Computed values

A C atom (in C7H13HfN2; bonded to H, 2 C and Hf; one of 5 alike) of the adsorbed product of the step N-Hf(C5H5)(NMe2)2* + NH3 → N-Hf(C5H5)(NH2)(NMe2)* + HNMe2 (earlier: HfCp(NMe2)3 binds at N-H and loses NMe2 as HNMe2) on (0001)-oriented β-Si3N4 with surface concentrations of 6.0 × 10¹⁴ NH2/cm² and 6.0 × 10¹⁴ NH/cm² (adsorbate coverage of 0.67 per nm²) was studied in PBEsol ΔSCF on r²SCAN+rVV10 geometries (remark: not checked against measurements; the product may have lower forms), where its core-level C 1s binding-energy shift (relative to C bonded to H, 2 C and Hf in gaseous HfCp(NMe2)3) equals -0.95 eV.
Within r²SCAN ΔSCF on r²SCAN+rVV10 geometries, a C atom (bonded to 3 H and N; one of 4 alike) of intact adsorbed SiMe2(NMe2)2 on adsorbate-free Ru(0001) (adsorbate coverage of 0.99 per nm²) (remark: not checked against measurements) is found to have a core-level C 1s binding-energy shift (relative to C bonded to 3 H and N in gaseous SiMe2(NMe2)2, after adding the adsorbate-free surface's work function) of -0.18 eV, an initial-state part of the C 1s shift (relative to C bonded to 3 H and N in gaseous SiMe2(NMe2)2, after adding the adsorbate-free surface's work function) of 2.34 eV and a final-state (screening) part of the C 1s shift (relative to C bonded to 3 H and N in gaseous SiMe2(NMe2)2, after adding the adsorbate-free surface's work function) of -2.52 eV.
Within PBEsol ΔSCF on r²SCAN+rVV10 geometries, a C atom (in C4HF5; bonded to 2 F and C) of reacted hexafluorobutadiene (split into C4HF5 (with H from the slab, on N) and F (with no bond to the surface)) on AlN(0001), with NH2 on three in four of the top Al atoms and NH3 on the rest (coverage 1.00 per nm²) (remark: not checked against measurements; the slab has an unscreened polarization field; other products may be lower) is found to have a core-level C 1s binding-energy shift (relative to C bonded to 2 F and C in gaseous C4F6) of -2.77 eV.
Within r²SCAN ΔSCF on HSE06 geometries, a C atom (bonded to 1 C at 1.67 Å and 3 Si at 1.89 to 1.92 Å; 0.0 Å from the defect's centre; at the interface at the Si face (0001) of 4H-SiC) at a C dangling bond (backed by three Si, a C adatom over a second-layer C) (charge +1; at the interface at the Si face (0001) of 4H-SiC) in a stack of nitrided SiO2/4H-SiC (polar faces) (remark: atoms' shifts narrowly missed their lab check; one small model of the interface) is found to have a core-level C 1s binding-energy shift (relative to the mean line inside the 4H-SiC without the defect) of 2.12 eV.
Within r²SCAN ΔSCF on r²SCAN+rVV10 geometries, a C atom (bonded to 2 O, and to O of the surface) of intact adsorbed CO2 on a-InGaZnO4 functionalized with OH at 6.9 groups/nm² (adsorbate coverage of 0.86 per nm²) (remark: not checked against measurements; one small patch, and a learned potential made the glass; the surface is metastable, as it has a lower form; at best metastable, as a reacted form is lower; a bond of the surface opens) is found to have a core-level C 1s binding-energy shift (relative to C bonded to 2 O in gaseous CO2) of -3.40 eV, an initial-state part of the C 1s shift (relative to C bonded to 2 O in gaseous CO2) of -0.78 eV and a final-state (screening) part of the C 1s shift (relative to C bonded to 2 O in gaseous CO2) of -2.62 eV.
Within PBEsol ΔSCF on r²SCAN+rVV10 geometries, a C atom (in C2H5Al; bonded to 3 H and C) of the adsorbed product of the step O-H* + O-AlEt2* → (O)2AlEt* + C2H6 (earlier: AlEt3 monomer binds at O-H and loses Et as C2H6) on hydroxylated α-Al2O3(0001) slab carrying 15.3 bridging OH groups per square nanometer of surface (adsorbate coverage of 0.73 per nm²) (remark: not checked against measurements; the product may have lower forms) is found to have a core-level C 1s binding-energy shift (relative to C bonded to 3 H and C in gaseous AlEt3) of -1.09 eV.
Within PBEsol ΔSCF on r²SCAN+rVV10 geometries, a C atom (in C10H29N4Ta; bonded to 3 H and N; one of 6 alike) of reacted Ta(NtBu)(NMe2)3 (turned into C10H29N4Ta (with H2 from the slab, on O)) on α-cristobalite SiO2(101) with 4.9 single silanols per nm² (coverage 0.61 per nm²) (remark: not checked against measurements; other products may be lower) is found to have a core-level C 1s binding-energy shift (relative to C bonded to 3 H and N in gaseous Ta(NtBu)(NMe2)3) of 0.77 eV.
A C atom (in C2H6ClSi; bonded to 3 H and Si; one of 2 alike) of reacted SiMe2Cl2 (split into C2H6ClSi (on Rh) and Cl (on Rh)) on adsorbate-free Rh(111) (adsorbate coverage of 1.01 per nm²) was studied in PBEsol ΔSCF on r²SCAN+rVV10 geometries (remark: not checked against measurements; other products may be lower), where its core-level C 1s binding-energy shift (relative to C bonded to 3 H and Si in gaseous SiMe2Cl2, after adding the adsorbate-free surface's work function) equals -1.73 eV.
Within r²SCAN ΔSCF on r²SCAN+rVV10 geometries, a C atom (bonded to H and 2 C, and to Ti of the surface; C-C 1.36 to 1.48 Å, C-surface Ti 2.74 Å; one of 2 alike) of intact adsorbed pyridine on bare, unpassivated (100) TiN (adsorbate coverage of 0.86 per nm²) (remark: not checked against measurements) is found to have a core-level C 1s binding-energy shift (relative to C bonded to H and 2 C in gaseous pyridine, 1.39 and 1.39 Å from its heavy neighbours, after adding the adsorbate-free surface's work function) of -3.53 eV, an initial-state part of the C 1s shift (relative to C bonded to H and 2 C in gaseous pyridine, 1.39 and 1.39 Å from its heavy neighbours, after adding the adsorbate-free surface's work function) of -0.79 eV and a final-state (screening) part of the C 1s shift (relative to C bonded to H and 2 C in gaseous pyridine, 1.39 and 1.39 Å from its heavy neighbours, after adding the adsorbate-free surface's work function) of -2.74 eV.
Within RPBE ΔSCF on r²SCAN+rVV10 geometries, a C atom (bonded to H and 2 C, and to Ru of the surface) of intact adsorbed hexafluoroacetylacetone (enol) on bare, unpassivated (110) RuAl (adsorbate coverage of 1.00 per nm²) (remark: not checked against measurements) is found to have a core-level C 1s binding-energy shift (relative to C bonded to H and 2 C in gaseous Hhfac, after adding the adsorbate-free surface's work function) of -2.75 eV.
A C atom (bonded to H, 2 C and Mg; one of 4 alike) of intact adsorbed MgCp2 on bare Si(100), with buckled dimers (p(2×2)) (coverage 0.85 per nm²) was studied in HSE06 ΔSCF on r²SCAN+rVV10 geometries (remark: not checked against measurements; partly dissociated, with a bond stretched by over 18%; less sure, as electrons probably drifted into a level that the hole pulls down), where its core-level C 1s binding-energy shift (relative to C bonded to H, 2 C and Mg in gaseous MgCp2) equals -0.07 eV.
Within r²SCAN ΔSCF on r²SCAN+rVV10 geometries, a C atom (bonded to 3 H and Si; one of 3 alike) of intact adsorbed SiMe3Cl on hydroxylated (-111) surface of monoclinic HfO2 with 2.3 terminal and 2.3 bridging OH groups per nm² (adsorbate coverage of 0.76 per nm²) (remark: not checked against measurements; at best metastable, as a reacted form is lower) is found to have a core-level C 1s binding-energy shift (relative to C bonded to 3 H and Si in gaseous SiMe3Cl) of -0.62 eV, an initial-state part of the C 1s shift (relative to C bonded to 3 H and Si in gaseous SiMe3Cl) of 0.63 eV and a final-state (screening) part of the C 1s shift (relative to C bonded to 3 H and Si in gaseous SiMe3Cl) of -1.25 eV.
Within r²SCAN ΔSCF on r²SCAN+rVV10 geometries, a C atom (in C5H4; bonded to H and 2 C, and to 2 Mo of the surface; one of 2 alike) of the adsorbed product of the step C5H5* → C5H4* + H* (earlier: Cp is adsorbed alone) on adsorbate-free Mo(110) (adsorbate coverage of 0.89 per nm²) (remark: not checked against measurements; the product may have lower forms) is found to have a core-level C 1s binding-energy shift (relative to C bonded to H and 2 C in gaseous CpH, 1.35 and 1.46 Å from its heavy neighbours, after adding the adsorbate-free surface's work function) of -1.04 eV, an initial-state part of the C 1s shift (relative to C bonded to H and 2 C in gaseous CpH, 1.35 and 1.46 Å from its heavy neighbours, after adding the adsorbate-free surface's work function) of 2.12 eV and a final-state (screening) part of the C 1s shift (relative to C bonded to H and 2 C in gaseous CpH, 1.35 and 1.46 Å from its heavy neighbours, after adding the adsorbate-free surface's work function) of -3.16 eV.
Within RPBE ΔSCF on r²SCAN+rVV10 geometries, a C atom (bonded to H and 2 C, and to 2 W of the surface; C-C 1.46 to 1.47 Å, C-surface W 2.43 to 2.45 Å; one of 2 alike) of intact adsorbed PhSH on bare W(110) (coverage 0.88 per nm²) (remark: not checked against measurements; at best metastable, as a reacted form is lower) is found to have a core-level C 1s binding-energy shift (relative to C bonded to H and 2 C in gaseous PhSH, 1.39 and 1.40 Å from its heavy neighbours, after adding the adsorbate-free surface's work function) of -0.72 eV.
Within r²SCAN ΔSCF on r²SCAN+rVV10 geometries, a C atom (in CH3; bonded to 3 H, and to Ga of the surface) of reacted InMe3 (split into C2H6In (on As) and CH3 (on Ga)) on bare, unpassivated (110) GaAs (adsorbate coverage of 0.74 per nm²) (remark: not checked against measurements; other products may be lower) is found to have a core-level C 1s binding-energy shift (relative to C bonded to 3 H and In in gaseous InMe3) of -1.33 eV, an initial-state part of the C 1s shift (relative to C bonded to 3 H and In in gaseous InMe3) of 0.39 eV and a final-state (screening) part of the C 1s shift (relative to C bonded to 3 H and In in gaseous InMe3) of -1.72 eV.
Within r²SCAN ΔSCF on r²SCAN+rVV10 geometries, a C atom (bonded to O and 2 C; one of 2 alike) of intact adsorbed acetylacetone (enol) on bare, unpassivated (110) InP (adsorbate coverage of 0.68 per nm²) (remark: not checked against measurements; less sure, as electrons probably drifted into a level that the hole pulls down) is found to have a core-level C 1s binding-energy shift (relative to C bonded to O and 2 C in gaseous Hacac, 1.25, 1.43 and 1.50 Å from its heavy neighbours) of -0.98 eV and a final-state (screening) part of the C 1s shift (relative to C bonded to O and 2 C in gaseous Hacac, 1.25, 1.43 and 1.50 Å from its heavy neighbours) of -2.55 eV.